Simulation summary

We ran rev-vdW-DF2 on migration of the S atom deeper into W at its (100) surface (1.2 S atoms/nm², from its most stable site on the surface to that 2.15 to 4.3 Å deep) (remark: not checked against measurements; the saddle leads to a state with a displaced host atom) and found that its ZPE-uncorrected overall barrier is 6.37 eV, its barrier zero-point correction ΔZPE is 0.01 eV and its pre-exponential factor k0 of the rate coefficient at 300 °C is 2.5e+12 s⁻¹.
When the ligand transfer F* + TiCl4 → Cl* + TiFCl3, which hands Cl to a top Al atom (originally bonded to 3 O and 3 F; already with 1 Cl in place of as many F) on fluorinated alpha-Al2O3(0001), 15.3 F/nm² (1.37 nm² cell) is calculated with HSE06-D3(BJ)//r²SCAN+rVV10 (remark: r2SCAN+rVV10 missed its lab check on barriers; a higher saddle may lie on the way; a surface atom is also pulled from its site; the product has a lower form), the effective activation energy Ea,eff (largest uphill climb from any state to a later one, desorption included) is 2.77 eV.
When the reaction O-H* + Nb(NtBu)(NEt2)3 → O-Nb(NtBu)(NEt2)2* + HNEt2 (first ligand exchange) on hydroxylated α-cristobalite SiO2(101) (single silanols, 4.9 OH/nm²) (1.63 nm² cell) is calculated with HSE06-D3(BJ)//r²SCAN+rVV10 with a ωB97M-V cluster correction (remark: r2SCAN+rVV10 missed its lab check on barriers; no saddle was found; the barrier from the intact adsorbed state is unknown), the maximum rise in energy from any state to a later one on the full reaction and desorption profile is 0.41 eV.
We ran BEEF-vdW on rescaled rev-vdW-DF2 geometries on subsurface H migration toward the (10-10) surface of Ru (the most weakly bound atom of an adsorbed layer of 14.4 H atoms/nm² (10 per cell), with the others left on the surface, from its most stable site up to 2.15 Å deep to that on the surface) (remark: not checked against measurements; the saddle leads to a state with another adatom moved) and found that its ZPE-uncorrected overall barrier is 0.36 eV.
We ran RPBE on rescaled rev-vdW-DF2 geometries on inward diffusion of F at the Al/Rh-terminated RhAl(110) surface (the most weakly bound atom of an adsorbed layer of 10.6 F atoms/nm² (8 per cell), with the others left on the surface, from its most stable site on the surface to that 2.15 to 4.3 Å deep) (remark: not checked against measurements; the layer reconstructs the surface, and other reconstructions may be lower; metastable, as a structure with another adatom moved lies lower) and found that its ZPE-uncorrected overall barrier is 4.23 eV.
We ran rev-vdW-DF2 on migration of the B atom deeper into Rh at its (110) surface (1.6 B atoms/nm², from its most stable site on the surface to that up to 2.15 Å deep) (remark: not checked against measurements) and found that its ZPE-uncorrected overall barrier is 0.65 eV, its barrier zero-point correction ΔZPE is -0.02 eV and its pre-exponential factor k0 of the rate coefficient at 300 °C is 6.4e+12 s⁻¹.
We ran r²SCAN+rVV10 on the etch step (*Ge)GeF3 + Br(g) → *Ge• + GeBrF3(g) (Br• breaking the last Ge-Ge back bond; once the site has reacted with 2 F2) on Ge(100) 2×1 with both atoms of every dimer bearing one F (1.28 nm² cell) (remark: this method missed its lab check on barriers; a barrierless path may exist; any barrier to the etchant's arrival is left out; other bonds change too; semilocal DFT tends to lower or remove radicals' barriers; the saddle covers only a later part of the step) and found that its effective activation energy Ea,eff (largest uphill climb from any state to a later one, desorption included) is 0.75 eV.
When the ligand transfer F* + Ga(CH3)3 → CH3* + GaF(CH3)2, which hands CH3 to a top Zr atom (originally bonded to 5 F and 3 O) on fluorinated (-111) surface of monoclinic ZrO2 with 18.0 F atoms per nm² (1.33 nm² cell) is calculated with RPBE//r²SCAN+rVV10 (remark: r2SCAN+rVV10 missed its lab check on barriers; a lower path may exist; a more strongly bound state lies off this path; the starting site has a lower form; the surface is metastable, as it has a lower form), the effective activation energy Ea,eff (largest uphill climb from any state to a later one, desorption included) is 1.14 eV.